DFT results

[DFT (r2SCAN)] amorphous InGaZnO4, O atom (bonded to 3 In and 1 Ga; 3.44 Å from the defect) at interstitial H (charge -1; as a hydroxyl; nearest metals Ga at 2.5 Å, In at 2.6 Å, Zn at 2.8 Å, Zn at 2.9 Å and In at 3.1 Å) (remark: not checked against measurements; a learned potential made the glass; it may ionize in a larger cell; metals trap two of the electrons, and in HSE06 such forms are almost never as stable as charge +1; without the cell's charged background, about 0.2 eV higher per unit of positive charge; with the core hole its sign may differ): initial-state O 1s core-level binding energy shift relative to the O average in the defect-free film = -0.04 eV, initial-state ΔBE(O 1s) vs. the same atom without the defect = -0.06 eV
[DFT (r2SCAN)] amorphous 10:1:1 indium-gallium-zinc oxide, O atom (bonded to 3 In; to 4 In without the defect; 1.78 Å from the defect) at an O vacancy (charge +2; the missing O was bonded to 3 In; nearest metals In at 1.9 Å, In at 2.2 Å, In at 2.6 Å, In at 3.5 Å and In at 3.7 Å) (remark: not checked against measurements; a learned potential made the glass; the structure isn't a minimum in HSE06; includes a lasting rearrangement of the glass; without the cell's charged background, about 0.2 eV higher per unit of positive charge; with the core hole its sign may differ): initial-state O 1s core-level binding energy shift relative to the O average in the defect-free film = 0.19 eV, initial-state ΔBE(O 1s) vs. the same atom without the defect = 0.53 eV
[DFT (r2SCAN)] amorphous 5:1:3 indium-gallium-zinc oxide, O atom (bonded to 1 In, 1 Ga and 1 Zn; to 2 In, 1 Ga and 1 Zn without the defect; 3.28 Å from the defect) at interstitial H (charge +1; as a hydroxyl; nearest metals Zn at 2.6 Å, In at 2.8 Å, Zn at 2.8 Å, In at 2.9 Å and Ga at 3.0 Å) (remark: not checked against measurements; a learned potential made the glass; includes a lasting rearrangement of the glass; without the cell's charged background, about 0.2 eV higher per unit of positive charge; with the core hole its sign may differ): initial-state O 1s core-level binding energy shift relative to the O average in the defect-free film = 0.16 eV, initial-state ΔBE(O 1s) vs. the same atom without the defect = 0.14 eV
[DFT (r2SCAN)] amorphous 2:1:3 indium-gallium-zinc oxide, O atom (bonded to 2 In, 1 Ga and 1 Zn; 2.94 Å from the defect) at an O vacancy holding one H (charge -1; as H on metal; the missing O was bonded to 1 In, 1 Ga and 2 Zn; nearest metals In at 1.9 Å, Ga at 1.9 Å, Zn at 2.4 Å, Zn at 2.4 Å and Zn at 3.4 Å) (remark: not checked against measurements; a learned potential made the glass; it may ionize in a larger cell; metals trap two of the electrons, and in HSE06 such forms are almost never as stable as charge +1; without the cell's charged background, about 0.2 eV higher per unit of positive charge; with the core hole its sign may differ): initial-state O 1s core-level binding energy shift relative to the O average in the defect-free film = 0.41 eV, initial-state ΔBE(O 1s) vs. the same atom without the defect = 0.25 eV
[DFT (r2SCAN)] amorphous 2:2:1 indium-gallium-zinc oxide, O atom (bonded to 2 In and 1 Ga; 3.39 Å from the defect) at interstitial H (charge +1; as a hydroxyl; nearest metals Zn at 2.3 Å, In at 2.5 Å, Zn at 2.6 Å, In at 2.6 Å and In at 2.8 Å) (remark: not checked against measurements; a learned potential made the glass; without the cell's charged background, about 0.2 eV higher per unit of positive charge; with the core hole its sign may differ): initial-state O 1s core-level binding energy shift relative to the O average in the defect-free film = -0.41 eV, initial-state ΔBE(O 1s) vs. the same atom without the defect = 0.00 eV
[DFT (r2SCAN)] amorphous 4:1:1 indium-gallium-zinc oxide, O atom (bonded to 3 In and 1 Ga; to 2 In and 1 Ga without the defect; 3.10 Å from the defect) at an O vacancy holding one H (charge +1; as H on metal; the missing O was bonded to 4 In; nearest metals In at 2.0 Å, In at 2.1 Å, In at 2.2 Å, In at 2.8 Å and In at 3.7 Å) (remark: not checked against measurements; a learned potential made the glass; without the cell's charged background, about 0.2 eV higher per unit of positive charge; with the core hole its sign may differ): initial-state O 1s core-level binding energy shift relative to the O average in the defect-free film = 0.21 eV, initial-state ΔBE(O 1s) vs. the same atom without the defect = 0.05 eV
[DFT (r2SCAN)] amorphous 1:3:6 indium-gallium-zinc oxide, O atom (bonded to 1 In, 1 Ga and 1 Zn; 2.73 Å from the defect) at interstitial H (charge +1; as a hydroxyl; nearest metals Ga at 2.4 Å, Zn at 2.4 Å, Ga at 2.6 Å, In at 2.9 Å and Ga at 3.1 Å) (remark: not checked against measurements; a learned potential made the glass; without the cell's charged background, about 0.2 eV higher per unit of positive charge; with the core hole its sign may differ): initial-state O 1s core-level binding energy shift relative to the O average in the defect-free film = -0.26 eV, initial-state ΔBE(O 1s) vs. the same atom without the defect = 0.08 eV
[DFT (r2SCAN)] amorphous In-Zn oxide (In:Zn = 1:5), O atom (bonded to 4 Zn; 3.73 Å from the defect) at an O vacancy (charge +2; the missing O was bonded to 4 Zn; nearest metals Zn at 1.7 Å, Zn at 2.1 Å, Zn at 2.9 Å, Zn at 2.9 Å and Zn at 3.0 Å) (remark: not checked against measurements; a learned potential made the glass; without the cell's charged background, about 0.2 eV higher per unit of positive charge; with the core hole its sign may differ): initial-state O 1s core-level binding energy shift relative to the O average in the defect-free film = -0.29 eV, initial-state ΔBE(O 1s) vs. the same atom without the defect = -0.36 eV
[DFT (r2SCAN)] a-Ga₂O₃, O atom (bonded to 3 Ga; 2.59 Å from the defect) at interstitial H (charge -1; as H on metal; nearest metals Ga at 1.5 Å, Ga at 1.9 Å, Ga at 2.9 Å, Ga at 3.2 Å and Ga at 3.3 Å) (remark: not checked against measurements; a learned potential made the glass; usually not the lowest form at this charge; without the cell's charged background, about 0.2 eV higher per unit of positive charge; with the core hole its sign may differ): initial-state O 1s core-level binding energy shift relative to the O average in the defect-free film = -0.23 eV, initial-state ΔBE(O 1s) vs. the same atom without the defect = -0.34 eV
[DFT (r2SCAN)] amorphous 1:1:4 indium-gallium-zinc oxide, O atom (bonded to 1 In, 1 Ga and 2 Zn; 3.01 Å from the defect) at an O vacancy (charge 0; the missing O was bonded to 1 In, 1 Ga and 1 Zn; nearest metals Ga at 1.4 Å, In at 1.8 Å, Zn at 2.5 Å, In at 3.5 Å and In at 3.5 Å) (remark: not checked against measurements; a learned potential made the glass; with the core hole its sign may differ): initial-state O 1s core-level binding energy shift relative to the O average in the defect-free film = -0.17 eV, initial-state ΔBE(O 1s) vs. the same atom without the defect = -0.01 eV
[DFT (r2SCAN)] amorphous In-Zn oxide (In:Zn = 1:3), O atom (bonded to 1 In and 3 Zn; 2.56 Å from the defect) at an O vacancy holding one H (charge +1; as H on metal; the missing O was bonded to 1 In and 3 Zn; nearest metals In at 1.9 Å, Zn at 2.0 Å, Zn at 2.0 Å, Zn at 2.3 Å and Zn at 3.4 Å) (remark: not checked against measurements; a learned potential made the glass; includes a lasting rearrangement of the glass; without the cell's charged background, about 0.2 eV higher per unit of positive charge; with the core hole its sign may differ): initial-state O 1s core-level binding energy shift relative to the O average in the defect-free film = 0.07 eV, initial-state ΔBE(O 1s) vs. the same atom without the defect = 0.18 eV
[DFT (r2SCAN)] amorphous In-Ga-Zn oxide (In:Ga:Zn = 3:1:1), O atom (bonded to 1 In, 1 Ga and 1 Zn; 3.15 Å from the defect) at an O vacancy holding one H (charge +1; as H on metal; the missing O was bonded to 2 In and 2 Zn; nearest metals Zn at 2.0 Å, In at 2.1 Å, In at 2.4 Å, Zn at 2.6 Å and Zn at 3.1 Å) (remark: not checked against measurements; a learned potential made the glass; without the cell's charged background, about 0.2 eV higher per unit of positive charge; with the core hole its sign may differ): initial-state O 1s core-level binding energy shift relative to the O average in the defect-free film = 0.29 eV, initial-state ΔBE(O 1s) vs. the same atom without the defect = 0.06 eV
[DFT (r2SCAN)] amorphous In-Ga oxide (In:Ga = 1:2), O atom (bonded to 1 In and 2 Ga; 2.59 Å from the defect) at an O vacancy holding two H (charge 0; as two H on metals; the missing O was bonded to 4 Ga; nearest metals Ga at 1.6 Å, Ga at 2.1 Å, Ga at 2.3 Å, Ga at 2.3 Å and Ga at 3.2 Å) (remark: not checked against measurements; a learned potential made the glass; with the core hole its sign may differ): initial-state O 1s core-level binding energy shift relative to the O average in the defect-free film = 0.07 eV, initial-state ΔBE(O 1s) vs. the same atom without the defect = -0.32 eV
[DFT (r2SCAN)] amorphous 3:1:2 indium-gallium-zinc oxide, O atom (bonded to 2 Ga and 1 Zn; 3.14 Å from the defect) at an O vacancy holding one H (charge -1; as H on metal; the missing O was bonded to 2 In and 1 Ga; nearest metals In at 2.0 Å, In at 2.3 Å, Ga at 2.4 Å, Ga at 3.0 Å and Zn at 3.5 Å) (remark: not checked against measurements; a learned potential made the glass; metals trap two of the electrons, and in HSE06 such forms are almost never as stable as charge +1; without the cell's charged background, about 0.2 eV higher per unit of positive charge; with the core hole its sign may differ): initial-state O 1s core-level binding energy shift relative to the O average in the defect-free film = 0.23 eV, initial-state ΔBE(O 1s) vs. the same atom without the defect = 0.12 eV
[DFT (r2SCAN)] amorphous Ga-Zn oxide (Ga:Zn = 5:1), O atom (bonded to 3 Ga and 1 Zn; 2.75 Å from the defect) at an O vacancy (charge 0; the missing O was bonded to 2 Ga and 2 Zn; nearest metals Ga at 1.5 Å, Ga at 1.7 Å, Zn at 2.5 Å, Zn at 2.6 Å and Ga at 3.3 Å) (remark: not checked against measurements; a learned potential made the glass; with the core hole its sign may differ): initial-state O 1s core-level binding energy shift relative to the O average in the defect-free film = 0.74 eV, initial-state ΔBE(O 1s) vs. the same atom without the defect = 0.01 eV
[DFT (r2SCAN)] amorphous In-Ga-Zn oxide (In:Ga:Zn = 4:2:3), O atom (bonded to 1 In, 2 Ga and 1 Zn; 3.23 Å from the defect) at an O vacancy (charge +2; the missing O was bonded to 2 In and 1 Ga; nearest metals In at 2.3 Å, In at 2.3 Å, Ga at 2.4 Å, Zn at 2.6 Å and Zn at 3.4 Å) (remark: not checked against measurements; a learned potential made the glass; without the cell's charged background, about 0.2 eV higher per unit of positive charge; with the core hole its sign may differ): initial-state O 1s core-level binding energy shift relative to the O average in the defect-free film = 0.48 eV, initial-state ΔBE(O 1s) vs. the same atom without the defect = 0.16 eV